Q: What does DFT-PBEsol give for Hg₄SSe₃ (space group P3m1) (+1.2% biaxial strain in the (0001) plane)?
A: The energy relative to the unstrained cell is 2.102 meV/atom and the mean in-plane stress, positive in tension is 1.012 GPa.

Task: estimate the MACE-MPA-0 (machine-learned potential) result for Y2ScAlN4 (space group R-3m).
Answer: elastic constant C44 110.6 GPa